Simulation summary

Compound	Space group	Theory	Result
Tl2CdSiS4	I-42m	r²SCAN+rVV10	n-type DOS effective mass 0.50 m0; conduction-band effective DOS at 300 K 8.9e+18 per cm³; E_CB2 − E_CB1 2.02 eV; effective hole mass 0.82 m0; hole density-of-states effective mass 1.6 m0; effective density of states for holes at T = 300 K 5e+19 per cm³
Pd₂US₄	No. 88	r2SCAN	Pd–S nearest-neighbor distance 2.33 Å; U–S nearest-neighbor distance 2.80 Å
SrAu₁₁Sn	No. 12	r2SCAN	volume 20 A^3/atom
HfCu₂Si₂	No. 139	r2SCAN	bandgap calculated with spin–orbit coupling (SOC) 0.00 eV
Sr2ZnAl3	Cm	r2SCAN	rigidity modulus 34.5 GPa; tensile modulus 82.5 GPa; lateral contraction ratio ν 0.20; calculated density 3.61 g/cm3; bulk modulus 44.8 GPa; universal anisotropic index 0.45
Y₅SbTe₄	No. 139	HSE06	bandgap calculated with spin–orbit coupling (SOC) 0.00 eV
Ti2Zn3Ga	Pmm2	r2SCAN	mean net atomic charge of Ti from Bader analysis 1.17 e; mean net atomic charge of Zn from Bader analysis -0.54 e; mean net atomic charge of Ga from Bader analysis -0.72 e
BaMo2F8	Immm	r²SCAN+U	mean Ba Bader volume 23.0 Å³; mean Mo Bader volume 13.0 Å³; mean F Bader volume 14.0 Å³
Sc2PtSi	Amm2	r2SCAN	Pt–Si nearest-neighbor distance 2.59 Å; Sc–Pt nearest-neighbor distance 2.80 Å; Sc–Si nearest-neighbor distance 2.81 Å
SrMg₇Ag₅	No. 44	r2SCAN	per-atom electron population of the occupied Ag(4d) states 9.9; normalized first moment of the occupied Ag 4d projected density of states about E_F -5.16 eV
FeCoGa₂	No. 139	r2SCAN	free-carrier plasma energy without interband screening 2.99 eV; lowest of the three principal unscreened plasma energies 2.93 eV; first (lowest) plasmon energy 18.43 eV; fraction of incident sunlight absorbed by an opaque specimen 47 %; luminous transmittance of a 10 nm thick film 25 %; spectral width of the hyperbolic regime 0.00 eV
SrMoSiO₅	No. 15	HSE06	theoretical E_g (direct) 1.30 eV
Sc₆ZrAl	No. 65	r2SCAN	net spin moment 0.0 μB per atom
Sc₈Ge₃SeS₄	No. 166	r2SCAN	mean Sc Bader volume 11.1 Å³; mean Ge Bader volume 29.2 Å³; mean Se Bader volume 28.2 Å³; mean S Bader volume 26.2 Å³
Fr₂TlYBr₆	No. 225	r²SCAN+rVV10	ΔE_f -1.9 eV/atom
Pd13S2	P-1	r2SCAN	Pd–S nearest-neighbor distance 2.20 Å; d_NN(Pd–Pd) 2.74 Å
Ba₃O₂Cl₂	No. 12	r²SCAN+rVV10 shifted to the HSE06 gap	refractive index in the long-wavelength limit 1.73; ε_∞ 2.99; refractive index at 589 nm 1.76; zero-frequency electronic birefringence Δn(0) 0.022; birefringence at 589 nm 0.024; Abbe coefficient 35
Li₂WO₄-I	-	r2SCAN	W–O nearest-neighbor distance 1.78 Å; Li–O nearest-neighbor distance 1.93 Å
Na2MnSnCl6	R3	r²SCAN+U+rVV10	Mn–Cl nearest-neighbor distance 2.51 Å; Na–Cl nearest-neighbor distance 2.71 Å; Sn–Cl nearest-neighbor distance 2.76 Å
CrNb3Se6	P6322	r2SCAN	volume 20 A^3/atom
Ag₇Au₃In₂	No. 65	r2SCAN	per-atom electron population of the occupied In(5p) states 2.3; normalized first moment of the occupied In 5p projected density of states about E_F -3.02 eV
Li2Tm3Ge3	Cmcm	r2SCAN	unscreened plasma frequency 1.72 eV; rms Fermi velocity ⟨v_F²⟩^(1/2) 3.19 ×10⁵ m/s; product of resistivity and mean free path 56.1 ×10⁻¹⁶ Ω m²; smallest intraband plasma frequency 1.20 eV; ħω_p (max) 2.04 eV; product of resistivity and electron mean free path along the most favourable axis 40.6 ×10⁻¹⁶ Ω m²
Ba₂SrCaSb₂O	No. 71	r²SCAN+rVV10 shifted to the HSE06 gap	refractive index in the long-wavelength limit 2.80; ε_∞ 7.86; refractive index at 589 nm 3.11; zero-frequency electronic birefringence Δn(0) 0.204; birefringence at 589 nm 0.135; lowest photon energy with direct absorption coefficient α_dir ≥ 1 μm⁻¹ 0.96 eV
RuPdGaAl	Pmmm	r2SCAN	K_0 201 GPa